With r²SCAN, we obtain for AmBa<sub>2</sub>K<sub>3</sub>O<sub>6</sub> [C2/m] an Am 5f orbital occupancy per atom of 5.8, a band center ε_5f − E<sub>VBM</sub> of occupied Am states of -1.19 eV, an O 2p orbital occupancy per atom of 5.1 and a band center ε_2p − E<sub>VBM</sub> of occupied O states of -1.94 eV.
With r²SCAN, we obtain for Au<sub>2</sub>Cu<sub>4</sub>Ga [Cmmm] a Ga 4p orbital occupancy per atom of 2.7 and a centre of gravity of the occupied Ga 4p states with respect to the Fermi energy of -4.40 eV.
Calculations on Sr2Pb2YCu3O8 [Pmna] with r²SCAN+U yield a Cu 3d orbital occupancy per atom of 9.4, a band center ε_3d − E<sub>VBM</sub> of occupied Cu states of -3.38 eV, an O 2p orbital occupancy per atom of 5.1 and a band center ε_2p − E<sub>VBM</sub> of occupied O states of -2.77 eV.
Calculations on TaTe<sub>4</sub>Ti [P-3m1] with r²SCAN+rVV10 yield a Ti 3d orbital occupancy per atom of 2.8, a centre of gravity of the occupied Ti 3d states with respect to the Fermi energy of -2.39 eV, a Ta 5d orbital occupancy per atom of 4.1, a centre of gravity of the occupied Ta 5d states with respect to the Fermi energy of -2.90 eV, a Te 5s orbital occupancy per atom of 1.8 and a centre of gravity of the occupied Te 5s states with respect to the Fermi energy of -11.50 eV.
With r²SCAN+rVV10, we obtain for MnZr6Cl15 [Im-3m] a Mn 3d orbital occupancy per atom of 6.1, a centre of gravity of the occupied Mn 3d states with respect to the Fermi energy of -1.27 eV, a Zr 4d orbital occupancy per atom of 2.7, a Cl 3p orbital occupancy per atom of 5.4 and a centre of gravity of the occupied Cl 3p states with respect to the Fermi energy of -4.14 eV.
With r²SCAN+rVV10, we obtain for La3ZnN [R-3c] a La 5d orbital occupancy per atom of 2.1, a centre of gravity of the occupied La 5d states with respect to the Fermi energy of -1.64 eV, a La 4f orbital occupancy per atom of 0.2, a centre of gravity of the occupied La 4f states with respect to the Fermi energy of -1.93 eV, a Zn 3d orbital occupancy per atom of 9.9 and a centre of gravity of the occupied Zn 3d states with respect to the Fermi energy of -6.96 eV.
Calculations on MgAu2Zn [P63/mmc] with r²SCAN yield an Au 5d orbital occupancy per atom of 9.8, a centre of gravity of the occupied Au 5d states with respect to the Fermi energy of -4.94 eV, a Zn 3d orbital occupancy per atom of 10 and a centre of gravity of the occupied Zn 3d states with respect to the Fermi energy of -7.58 eV.
With r²SCAN, we obtain for Ge<sub>2</sub>Ni<sub>2</sub>Th [I4/mmm] a Th 6d orbital occupancy per atom of 2.9, a centre of gravity of the occupied Th 6d states with respect to the Fermi energy of -2.90 eV, a Th 5f orbital occupancy per atom of 0.5, a centre of gravity of the occupied Th 5f states with respect to the Fermi energy of -2.01 eV, a Ni 3d orbital occupancy per atom of 8.9 and a centre of gravity of the occupied Ni 3d states with respect to the Fermi energy of -2.01 eV.
With r²SCAN+rVV10, we obtain for Br<sub>6</sub>MgSn<sub>2</sub> [C2/m] a Sn 5s orbital occupancy per atom of 1.9, a band center ε_5s − E<sub>VBM</sub> of occupied Sn states of -4.87 eV, a Sn 5p orbital occupancy per atom of 1.5, a Br 4p orbital occupancy per atom of 5.5 and a band center ε_4p − E<sub>VBM</sub> of occupied Br states of -2.25 eV.
Calculations on LiCmP<sub>4</sub>O<sub>12</sub> [C2/c] with r²SCAN yield an O 2p orbital occupancy per atom of 5.0 and a band center ε_2p − E<sub>VBM</sub> of occupied O states of -3.43 eV.
Calculations on C<sub>10</sub>H<sub>13</sub>IO<sub>5</sub>S [P-1] with r²SCAN+rVV10 yield a S 3p orbital occupancy per atom of 2.7, a band center ε_3p − E<sub>VBM</sub> of occupied S states of -4.59 eV, an I 5p orbital occupancy per atom of 2.5 and a band center ε_5p − E<sub>VBM</sub> of occupied I states of -5.08 eV.
With r²SCAN+rVV10, we obtain for Br<sub>5</sub>CuSrTl<sub>2</sub> [Cmc2<sub>1</sub>] a Tl 6s orbital occupancy per atom of 2.0, a band center ε_6s − E<sub>VBM</sub> of occupied Tl states of -4.51 eV, a Tl 6p orbital occupancy per atom of 0.8, a Cu 3d orbital occupancy per atom of 9.9, a band center ε_3d − E<sub>VBM</sub> of occupied Cu states of -0.72 eV and a Br 4p orbital occupancy per atom of 5.5.